crystal; case; theory; remark; result
amorphous InGaZnO4 (cooled at 270 K/ps); "O atom (bonded to 1 In and 2 Ga; 3.34 Å from the defect) at an O vacancy holding one H (charge +1; as H on metal; the missing O was bonded to 2 In and 2 Ga; nearest metals Ga at 1.8 Å, In at 2.1 Å, Ga at 2.3 Å, In at 2.5 Å and In at 3.6 Å)"; HSE06 on r²SCAN geometries; "such values missed their lab check; a learned potential made the glass"; quadrupole coupling C_Q of ¹⁷O 5.85 MHz
a-In–Ga–Zn–O with cation ratio In:Ga:Zn = 5:1:6; "O atom (bonded to 1 In, 1 Ga and 2 Zn; 2.84 Å from the defect) at an O vacancy holding one H (charge +1; as H on metal; the missing O was bonded to 1 In, 1 Ga and 2 Zn; nearest metals Zn at 1.9 Å, In at 2.0 Å, Ga at 2.9 Å, Zn at 3.5 Å and Zn at 3.6 Å)"; DFT (r2SCAN); "such values missed their lab check; a learned potential made the glass; includes a lasting rearrangement of the glass"; "quadrupole coupling C_Q of ¹⁷O 1.65 MHz; field-gradient asymmetry η 0.72"
amorphous form of Ga₂O₃; O atom (bonded to 3 Ga at 1.87 to 1.94 Å), non-defective cell, melt-quench realization 2; LAK on r²SCAN geometries; "such values missed their lab check; a learned potential made the glass"; quadrupole coupling C_Q of ¹⁷O 5.60 MHz
amorphous Ga-Zn-O with Ga:Zn = 1:5; "O atom (bonded to 4 Zn; 3.20 Å from the defect) at interstitial H (charge -1; as H on metal; nearest metals Zn at 1.6 Å, Zn at 1.7 Å, Zn at 2.2 Å, Zn at 2.8 Å and Zn at 3.2 Å)"; HSE06 on r²SCAN geometries; "such values missed their lab check; a learned potential made the glass; usually not the lowest form at this charge; includes a lasting rearrangement of the glass"; quadrupole coupling C_Q of ¹⁷O 1.53 MHz
amorphous In-Ga-O with In:Ga = 1:1; "O atom (bonded to 1 In and 3 Ga; 2.74 Å from the defect) at interstitial H (charge -1; as a hydroxyl; nearest metals Ga at 2.4 Å, Ga at 2.4 Å, Ga at 2.6 Å, In at 2.9 Å and In at 3.1 Å)"; DFT (r2SCAN); "such values missed their lab check; a learned potential made the glass; it may ionize in a larger cell; metals trap two of the electrons, and in HSE06 such forms are almost never as stable as charge +1; includes a lasting rearrangement of the glass"; "quadrupole coupling C_Q of ¹⁷O -3.35 MHz; field-gradient asymmetry η 0.57"
a-In–Ga–Zn–O with cation ratio In:Ga:Zn = 1:1:2; "O atom (bonded to 1 In, 1 Ga and 1 Zn; 2.53 Å from the defect) at an O vacancy (charge +2; the missing O was bonded to 1 In, 1 Ga and 2 Zn; nearest metals Zn at 2.4 Å, Zn at 2.4 Å, Ga at 2.6 Å, Zn at 3.3 Å and Ga at 3.4 Å)"; HSE06 on r²SCAN geometries; "such values missed their lab check; a learned potential made the glass; includes a lasting rearrangement of the glass"; quadrupole coupling C_Q of ¹⁷O 5.53 MHz
amorphous In-Zn-O with In:Zn = 1:5; "O atom (bonded to 1 In and 3 Zn; 2.47 Å from the defect) at interstitial H (charge +1; as a hydroxyl; nearest metals Zn at 2.4 Å, Zn at 2.5 Å, Zn at 2.5 Å, Zn at 2.6 Å and Zn at 2.7 Å)"; HSE06 on r²SCAN geometries; "such values missed their lab check; a learned potential made the glass; includes a lasting rearrangement of the glass"; quadrupole coupling C_Q of ¹⁷O 1.42 MHz
amorphous In-Zn-O with In:Zn = 1:3; O atom (bonded to 1 In and 3 Zn at 1.93 to 2.11 Å), non-defective cell, melt-quench realization 2; r²SCAN with semicore states; "such values missed their lab check; a learned potential made the glass; the sign means little, as η is near 1"; quadrupole coupling C_Q of ¹⁷O 2.43 MHz
amorphous In-Ga-Zn oxide (In:Ga:Zn = 2:1:1); "O atom (bonded to 2 In and 1 Ga; 3.46 Å from the defect) at an O vacancy (charge 0; the missing O was bonded to 2 In and 1 Ga; nearest metals Ga at 1.6 Å, In at 1.7 Å, In at 2.2 Å, Zn at 3.8 Å and In at 3.9 Å)"; LAK on r²SCAN geometries; "such values missed their lab check; a learned potential made the glass"; quadrupole coupling C_Q of ¹⁷O 4.36 MHz
a-In–Ga–Zn–O with cation ratio In:Ga:Zn = 10:1:1; "O atom (neighbours Zn at 1.88 Å (which has 3 O), In at 2.10 Å (5 O), In at 2.17 Å (6 O); 2.61 Å from the defect) at interstitial H (charge -1; as H on metal; nearest metals In at 1.8 Å, In at 2.0 Å, Ga at 3.2 Å, In at 3.3 Å and Zn at 3.5 Å)"; LAK on r²SCAN geometries; "such values missed their lab check; a learned potential made the glass; usually not the lowest form at this charge"; "quadrupole coupling C_Q of ¹⁷O 5.01 MHz; field-gradient asymmetry η 0.32"
a-In–Ga–Zn–O with cation ratio In:Ga:Zn = 2:1:2; "O atom (bonded to 1 In and 3 Zn; 3.15 Å from the defect) at an O vacancy holding one H (charge +1; as H on metal; the missing O was bonded to 3 In and 1 Zn; nearest metals Zn at 1.8 Å, In at 2.2 Å, In at 2.4 Å, In at 2.6 Å and In at 3.2 Å)"; LAK on r²SCAN geometries; "such values missed their lab check; a learned potential made the glass"; quadrupole coupling C_Q of ¹⁷O 1.74 MHz
amorphous In-Ga-O with In:Ga = 3:1; "O atom (bonded to 3 In and 1 Ga; 2.88 Å from the defect) at interstitial H (charge -1; as H on metal; nearest metals In at 1.8 Å, In at 1.9 Å, Ga at 2.8 Å, Ga at 3.2 Å and In at 3.5 Å)"; DFT (r2SCAN); "such values missed their lab check; a learned potential made the glass; usually not the lowest form at this charge; the sign means little, as η is near 1"; "quadrupole coupling C_Q of ¹⁷O 2.39 MHz; field-gradient asymmetry η 0.90"
amorphous In-Ga-Zn oxide (In:Ga:Zn = 5:1:3); "O atom (bonded to 4 In; 3.95 Å from the defect) at an O vacancy (charge +2; the missing O was bonded to 4 In; nearest metals In at 2.1 Å, In at 2.4 Å, In at 2.5 Å, In at 2.6 Å and Zn at 3.7 Å)"; HSE06 on r²SCAN geometries; "such values missed their lab check; a learned potential made the glass; the sign means little, as η is near 1"; quadrupole coupling C_Q of ¹⁷O 2.21 MHz
a-In–Ga–Zn–O with cation ratio In:Ga:Zn = 3:1:1; O atom (bonded to 2 In and 1 Ga at 1.90 to 2.13 Å), non-defective cell, melt-quench realization 2; DFT (r2SCAN); "such values missed their lab check; a learned potential made the glass"; "quadrupole coupling C_Q of ¹⁷O 5.86 MHz; field-gradient asymmetry η 0.70"
amorphous In-Zn oxide (In:Zn = 1:1); O atom (bonded to 3 In and 1 Zn at 1.96 to 2.54 Å), defect-free, quenched sample 1; r²SCAN with semicore states; "such values missed their lab check; a learned potential made the glass"; quadrupole coupling C_Q of ¹⁷O 2.72 MHz
a-In–Ga–Zn–O with cation ratio In:Ga:Zn = 4:2:3; "O atom (bonded to 2 In, 1 Ga and 1 Zn; to 3 In and 1 Zn without the defect; 2.10 Å from the defect) at an O vacancy (charge +2; the missing O was bonded to 1 Ga and 2 Zn; nearest metals Zn at 2.0 Å, Ga at 2.1 Å, Zn at 2.3 Å, In at 3.5 Å and Ga at 3.6 Å)"; DFT (r2SCAN); "such values missed their lab check; a learned potential made the glass"; "quadrupole coupling C_Q of ¹⁷O 3.21 MHz; field-gradient asymmetry η 0.60"
amorphous Ga-Zn-O with Ga:Zn = 1:2; "O atom (of a hydroxyl; neighbours Zn at 2.00 Å (which has 4 O), Zn at 2.06 Å (4 O), Zn at 2.08 Å (4 O); H at 0.970 Å; 0.97 Å from the defect) at interstitial H (charge -1; as a hydroxyl; nearest metals Zn at 2.4 Å, Ga at 2.5 Å, Zn at 2.5 Å, Zn at 2.5 Å and Ga at 3.0 Å)"; DFT (r2SCAN); "such values missed their lab check; a learned potential made the glass; metals trap two of the electrons, and in HSE06 such forms are almost never as stable as charge +1"; "quadrupole coupling C_Q of ¹⁷O -6.28 MHz; field-gradient asymmetry η 0.33"
amorphous Ga-Zn-O with Ga:Zn = 1:1; O atom (bonded to 1 Ga and 3 Zn at 1.87 to 2.33 Å), non-defective cell, melt-quench realization 2; DFT (r2SCAN); "such values missed their lab check; a learned potential made the glass; the sign means little, as η is near 1"; "quadrupole coupling C_Q of ¹⁷O 3.63 MHz; field-gradient asymmetry η 0.91"
a-In–Ga–Zn–O with cation ratio In:Ga:Zn = 1:2:1; O atom (bonded to 2 Ga and 2 Zn at 1.87 to 2.17 Å), non-defective cell, melt-quench realization 2; DFT (r2SCAN); "such values missed their lab check; a learned potential made the glass"; "quadrupole coupling C_Q of ¹⁷O 3.09 MHz; field-gradient asymmetry η 0.87"
a-In–Ga–Zn–O with cation ratio In:Ga:Zn = 1:1:4; "O atom (neighbours Ga at 1.85 Å (which has 4 O), Zn at 1.99 Å (4 O), Zn at 2.06 Å (4 O), Zn at 2.40 Å (4 O); 2.82 Å from the defect) at an O vacancy (charge 0; the missing O was bonded to 2 Ga and 1 Zn; nearest metals Ga at 1.4 Å, Ga at 1.6 Å, Zn at 1.7 Å, Ga at 3.1 Å and Ga at 3.5 Å)"; LAK on r²SCAN geometries; "such values missed their lab check; a learned potential made the glass"; "quadrupole coupling C_Q of ¹⁷O -3.13 MHz; field-gradient asymmetry η 0.88"
amorphous form of In₂O₃; "O atom (bonded to 4 In; 2.35 Å from the defect) at an O vacancy (charge +2; the missing O was bonded to 3 In; nearest metals In at 2.2 Å, In at 2.6 Å, In at 2.7 Å, In at 3.4 Å and In at 3.7 Å)"; DFT (r2SCAN); "such values missed their lab check; a learned potential made the glass; includes a lasting rearrangement of the glass"; "quadrupole coupling C_Q of ¹⁷O 3.96 MHz; field-gradient asymmetry η 0.35"
a-In–Ga–Zn–O with cation ratio In:Ga:Zn = 4:1:1; O atom (bonded to 4 In at 2.14 to 2.63 Å), non-defective cell, melt-quench realization 2; LAK on r²SCAN geometries; "such values missed their lab check; a learned potential made the glass"; quadrupole coupling C_Q of ¹⁷O -1.41 MHz
amorphous Ga-Zn oxide (Ga:Zn = 5:1); "O atom (bonded to 2 Ga and 1 Zn; 3.32 Å from the defect) (the higher in coupling of 2 such) at an O vacancy holding one H (charge -1; as H on metal; the missing O was bonded to 3 Ga; nearest metals Ga at 1.3 Å, Ga at 2.0 Å, Ga at 2.4 Å, Ga at 3.0 Å and Ga at 3.5 Å)"; HSE06 on r²SCAN geometries; "such values missed their lab check; a learned potential made the glass; metals trap two of the electrons, and in HSE06 such forms are almost never as stable as charge +1"; quadrupole coupling C_Q of ¹⁷O 5.64 MHz
amorphous In-Ga-O with In:Ga = 1:5; "O atom (bonded to 3 Ga; 2.88 Å from the defect) at an O vacancy (charge 0; the missing O was bonded to 1 In and 2 Ga; nearest metals In at 1.5 Å, Ga at 1.8 Å, Ga at 2.5 Å, Ga at 3.4 Å and Ga at 3.7 Å)"; HSE06 on r²SCAN geometries; "such values missed their lab check; a learned potential made the glass"; quadrupole coupling C_Q of ¹⁷O 5.75 MHz
a-In–Ga–Zn–O with cation ratio In:Ga:Zn = 3:1:2; "O atom (bonded to 2 In and 1 Ga; 3.82 Å from the defect) at interstitial H (charge -1; as a hydroxyl; nearest metals Zn at 2.3 Å, Zn at 2.5 Å, In at 2.6 Å, In at 2.6 Å and In at 2.9 Å)"; DFT (r2SCAN); "such values missed their lab check; a learned potential made the glass; it may ionize in a larger cell; metals trap two of the electrons, and in HSE06 such forms are almost never as stable as charge +1; the sign means little, as η is near 1"; "quadrupole coupling C_Q of ¹⁷O 5.21 MHz; field-gradient asymmetry η 0.93"
amorphous In-Ga-Zn oxide (In:Ga:Zn = 2:3:1); O atom (bonded to 2 In and 1 Ga at 1.86 to 2.29 Å), defect-free, quenched sample 1; LAK on r²SCAN geometries; "such values missed their lab check; a learned potential made the glass"; quadrupole coupling C_Q of ¹⁷O 4.61 MHz
a-In–Ga–Zn–O with cation ratio In:Ga:Zn = 2:1:3; "O atom (bonded to 1 In, 1 Ga and 2 Zn; 2.77 Å from the defect) at an O vacancy holding one H (charge +1; as H on metal; the missing O was bonded to 1 In, 2 Ga and 1 Zn; nearest metals Ga at 1.8 Å, Zn at 2.0 Å, Ga at 2.3 Å, In at 2.6 Å and In at 3.3 Å)"; HSE06 on r²SCAN geometries; "such values missed their lab check; a learned potential made the glass"; quadrupole coupling C_Q of ¹⁷O 2.07 MHz